An H atom (neighbours Ga at 1.63 Å (which has 3 O), Zn at 1.94 Å (3 O); nearest O at 2.74 and 2.92 Å) at an O vacancy holding one H (charge +1; as H on metal; the missing O was bonded to 1 Ga and 2 Zn; nearest metals Ga at 1.8 Å, Zn at 2.1 Å, Zn at 2.8 Å, In at 3.1 Å and Ga at 3.7 Å) in InGaZnO4 in a low-density amorphous state at 4.75 g/cm³ was studied in HSE06 on r2SCAN geometries (remark: such values missed their lab check, which had only other elements; a learned potential made the glass), where its quadrupole coupling C_Q of ²H equals 0.069 MHz and its field-gradient asymmetry η equals 0.15.